Computed values

compound & case & theory & remark & result \\
\hline
reaction Ir(MeCp)(cod)* → Ir(cyclo[CCH2CH2CHCHCH2CH2CH])(MeCp)* + H* on Ir(211) precovered with 7.7 CO per nm² & 1.82 nm² cell, cod: 1,5-cyclooctadiene & r2SCAN+rVV10//rev-vdW-DF2 & the same calculation in rev-vdW-DF2 missed its lab check on clean surfaces' barriers & activation energy (E$_a$) relative to the adsorbed reactant state 0.77 eV; E$_{TS}$ − E(gas-phase reactant) -1.09 eV \\
α-quartz SiO$_2$ & complex formed by the oxygen self-interstitial and a phosphorus atom occupying a silicon lattice site, net spin moment: 1 μB for charge 0, 0 μB for charge -1, metastable defect configuration for charge -1 & DFT (r2SCAN) & such energies were too low in their lab check & vertical PL energy, conduction band electron captured by the defect at q = 0 2.03 eV; vertical excitation energy from the defect level to the CBM, initial charge state -1 5.12 eV; E$_{em}$ for hole capture at q = -1 (vertical, if radiative) 1.48 eV; E$_{opt}$ (vertical), hole photoionization to the valence band from charge 0 4.58 eV \\
hydroxylated m-HfO$_2$(-111) surface with 2.3 nm⁻² terminal and 2.3 nm⁻² bridging OH & reaction O-H* + SiH2Me2 → O-SiHMe2* + H2 (first ligand exchange), cell area 1.31 nm² & transition-state theory on r2SCAN+rVV10 & this method missed its lab check on barriers; a higher saddle may lie on the way; other bonds change too & lg(k/s⁻¹) for passage over the barrier from the adsorbed state at 300 °C 6.7; lg(k/s⁻¹) for passage over the barrier from the adsorbed state at 400 °C 7.6 \\
aqueous In-N scission with OH⁻ as the etching species (InCl$_2$(H$_2$O)-NHIn(OH)$_2$(H$_2$O) cluster for InN) & 3 extra explicit H2O, [etchant] = 1 M, hydrolysis pathway & LC-ωPBE-D3(BJ)/SMD//B3LYP-D4 & this method missed its lab check; the change with temperature is unreliable; the metal has fewer neighbors than in many solids, so may react far more easily than its film; the metal may hold too few waters; ωB97M-V's barriers on metals are below measured ones; forms with a further bridge, which can be much lower, were left out & log10 of the Eyring rate constant per bond (s⁻¹) at 80 °C and 1 M etchant 3.9 \\
a-InZnO (In:Zn = 5:1) & In atom (bonded to 6 O; to 5 O without the defect; 3.21 Å from the defect) at an O vacancy (charge +2; the missing O was bonded to 2 In and 1 Zn; nearest metals Zn at 2.3 Å, In at 2.5 Å, In at 2.9 Å, Zn at 3.2 Å and In at 3.2 Å) & HSE06 on r2SCAN geometries & such values missed their lab check, which had only other elements; a learned potential made the glass & ¹¹⁵In quadrupolar coupling constant C_Q 306 MHz \\
amorphous multicomponent oxide with In, Ga and Zn cations in a mole ratio of 2:3:1 & Zn atom (bonded to 4 O; 2.97 Å from the defect) at an O vacancy (charge +2; the missing O was bonded to 2 In and 1 Ga; nearest metals In at 1.7 Å, Ga at 2.1 Å, In at 2.5 Å, Ga at 2.8 Å and Zn at 3.0 Å) & LAK on r2SCAN geometries & such values missed their lab check; a learned potential made the glass; includes a lasting rearrangement of the glass & C_Q (e²qQ/h) of ⁶⁷Zn 28.3 MHz \\
amorphous multicomponent oxide with In, Ga and Zn cations in a mole ratio of 2:1:1 & O atom (of those within 4 Å) whose 1s level changes most at interstitial H (charge -1) & r2SCAN ΔSCF & not checked against measurements; a learned potential made the glass; without the cell's charged background, about 0.2 eV higher per unit of positive charge; some sites aren't minima in HSE06; some sites include a lasting rearrangement of the glass; most sites probably have a lower form & mean O 1s core-level binding-energy shift over the 4 sites bonded to 1 In, 1 Ga and 1 Zn (relative to the O mean in the defect-free film) -0.32 eV \\
HCO* → CH* + O* step on a θ-CuAl$_2$(101) slab with mixed Al/Cu termination & - & r2SCAN+rVV10//rev-vdW-DF2 & the same calculation in rev-vdW-DF2 missed its lab check; the surface itself rearranges & activation energy (E$_a$) relative to the adsorbed reactant state 0.13 eV \\
amorphous multicomponent oxide with In, Ga and Zn cations in a mole ratio of 1:2:1 & O atom (bonded to 1 In and 2 Ga; 3.81 Å from the defect) at interstitial H (charge -1; as a hydroxyl; nearest metals In at 2.7 Å, In at 2.9 Å, Ga at 3.1 Å, Ga at 3.2 Å and In at 3.2 Å) & DFT (r2SCAN) & not checked against measurements; a learned potential made the glass; metals trap two of the electrons, and in HSE06 such forms are almost never as stable as charge +1; includes a lasting rearrangement of the glass; without the cell's charged background, about 0.2 eV higher per unit of positive charge; with the core hole its sign may differ & ΔE$_B$(O 1s, initial state) with respect to the pristine-film O average 0.19 eV; initial-state chemical shift of the O 1s XPS binding energy from the same atom's defect-free value -0.09 eV \\
gas-phase ion-pair formation e⁻ + Ti(tBu)(OMe)3 → Ti(tBu)(OMe)2⁺ + OCH3⁻ + e⁻ & - & r2SCAN-D4//ωB97X-D3(BJ) & not checked against measurements & reaction threshold energy from thermochemistry at 0 K 8.85 eV \\
wurtzite Zn0.67Mg0.33O with Ca on 16.7% of the cation sites & stress-free, one quasi-random Zn24Mg16Ca8O48 cell, single domain & DFT-LDA & not checked against measurements & piezoelectric coefficient e$_{33}$ 1.86 C/m2; piezoelectric coefficient e$_{31}$ -0.65 C/m2; piezoelectric coefficient e$_{15}$ -0.44 C/m2; substrate-clamped piezoelectric coefficient (e$_{31}$,f) -2.10 C/m2 \\
Ga_Si near the a-SiO$_2$/a-InGaZnO$_4$ interface & 4-coordinated site (all O) in amorphous SiO$_2$, 0.3 Å away from interface 2 & HISS & one site in one model; involves a charge at which the stack's own anions bond to each other; the same calculation in HSE06 missed its lab check & defect effective U parameter centered on charge state 0 0.44 eV \\